Task: estimate the TASK result for the oxygen vacancy with an added nitrogen atom near the interface of amorphous Al$_{2}$O$_{3}$ deposited on monolayer WSe$_{2}$ (a-Al$_{2}$O$_{3}$ side of interface 1, d = 1.7 Å) (remark: one site in one model; shallow levels aren't counted).
Answer: lowest-energy charge state throughout the monolayer WSe$_{2}$ gap -1 e